With r²SCAN+D3(BJ), we obtain for an isolated sheet of orthorhombic VSe$_2$ (Cmce) (2-layer) a net magnetization of 0.3 μB per atom.
With PBEsol+DMFT, we obtain for a neutral Ir vacancy (V$_\text{Ir}$) in cubic TiMnIrGe (F-43m) (32 atoms/cell) a largest lasting magnetic moment of any d shell in the paramagnetic regime of 2.884 μ_B and a max. d-shell μ$_{inst}$ of 3.181 μ_B.
Calculations on hexagonal Nb$_4$WC$_2$N$_3$ (P-6m2) with r2SCAN meta-GGA yield a mean density of states in a window of roughly ±0.4 eV centred on E$_F$ of 0.315 states/eV per atom.
With SOGGA, we obtain for a slab model of the (110) surface of Zr$_3$Fe$_2$Cu (~9 Å thick) an E$_{vac}$ − E$_F$ of 4.0 eV.
With r2SCAN meta-GGA, we obtain for triclinic Mg$_4$B$_{15}$Ge (P1) (far configuration) a theoretical E$_{gap}$ (HOMO-LUMO) of 0.000 eV.
With HSE06 hybrid DFT, we obtain for a (0001) slab of rhombohedral Sr$_2$Ca$_2$Zn$_3$ (R-3m) (8.8 Å thick layer) a mean density of states in a window of roughly ±0.2 eV centred on E$_F$ of 0.624 states/eV per atom.
Calculations on orthorhombic Cu$_2$SnTe$_3$ (Imm2) with r²SCAN+SOC yield a mean density of states in a window of roughly ±0.2 eV centred on E$_F$ of 0.090 states/eV per atom.
With HSE03, we obtain for orthorhombic ScZr$_2$Fe (Pnma) a mean density of states in a window of roughly ±0.4 eV centred on E$_F$ of 0.868 states/eV per atom.
With r2SCAN meta-GGA, we obtain for a slab model of the (100) surface of MgMnGe (~8 Å thick, outermost Mg replaced by Ga) an E$_{vac}$ − E$_F$ of 4.7 eV.
With DFT (PBEsol), we obtain for the (11-20) surface of GaAl5 (P-6m2) (7.1 Å film) an E$_{vac}$ − E$_F$ of 4.2 eV.
Calculations on a (111) slab of AuCu3-type YPd$_3$ (7.0 Å thick layer) with MS1 (remark: doubtful: it includes the strain energy of another functional's geometry) yield a surface energy of 1.5 J m-2.
Calculations on TaRu3Al2 (P4/mmm) with DFT (PBEsol) yield an enthalpy of formation of -0.7 eV/atom.
With r²SCAN+D3(BJ), we obtain for a (10-11) slab of trigonal MgZn$_2$N$_2$ (P-3m1) (12.8 Å thick layer) a theoretical direct gap E$_g$,dir of 0.681 eV.
Calculations on a (010) slab of orthorhombic MgSc$_3$Zn (Cmcm) (9.5 Å thick layer) with EV93 yield a mean density of states in a window of roughly ±0.2 eV centred on E$_F$ of 1.217 states/eV per atom.
Calculations on a slab model of the (100) surface of YRu$_2$GeSi (~8 Å thick, outermost Ru replaced by Fe) with HSE06 hybrid DFT (remark: doubtful: this k-mesh is coarse for a metal) yield an E$_{vac}$ − E$_F$ of 4.1 eV.
With DFT (PBEsol), we obtain for the (001) surface of VAu8 (I4/mmm) (8.0 Å film) (remark: not the ground state) a mean density of states in a window of roughly ±0.2 eV centred on E$_F$ of 0.849 states/eV per atom, a spin polarization near E$_F$ of 53.97 % and a largest atomic spin magnetic moment of 2.651 μ_B.
As measured, ZnS (P63mc) has a band gap of 3.91 eV (2H, 2 K, gap at Gamma). Calculations on wurtzite ZnS with DD-RSH-CAM yield a theoretical width of the largest electronic gap close to E$_F$ of 4.242 eV and a theoretical E$_{gap}$ (HOMO-LUMO) of 4.242 eV.
With r2SCAN meta-GGA, we obtain for a (100) slab of orthorhombic Sc$_3$NiC$_4$ (Immm) (8.5 Å thick layer) a mean density of states in a window of roughly ±0.2 eV centred on E$_F$ of 0.414 states/eV per atom.
With DFT (PBEsol), we obtain for neutral Ga on the Mg site (Ga$_\text{Mg}$) in monoclinic Ba$_2$Mg$_2$Ga (C2/c) (40 atoms/cell) (remark: doubtful: it relaxed to a cell whose proportions differ from the given one's by over 8%) a mean density of states in a window of roughly ±0.4 eV centred on E$_F$ of 0.698 states/eV per atom.
Calculations on Ta incorporated on the Zr sublattice (Ta$_\text{Zr}$) in cubic LiZrPdAl (F-43m) (1 in every 8 substituted) with WC yield a theoretical width of the largest electronic gap close to E$_F$ of 0.892 eV and a theoretical E$_{gap}$ (HOMO-LUMO) of 0.000 eV.
Calculations on an isolated sheet of ReOF$_2$ with r2SCAN meta-GGA yield an E$_{vac}$ − E$_F$ of 7.2 eV.
With r2SCAN meta-GGA, we obtain for trigonal YLuN$_2$ (P-3m1) a lattice constant a of 3.411 Å and a c-axis length of 16.71 Å.
With PET-OMat-S (machine-learned potential), we obtain for AgGa2AsSe2 (F222) a B$_0$ of 52 GPa.
Calculations on tetragonal Mg$_4$Ag$_5$Bi (P4/mmm) with r2SCAN meta-GGA (remark: doubtful) yield a mean density of states in a window of roughly ±0.4 eV centred on E$_F$ of 0.252 states/eV per atom.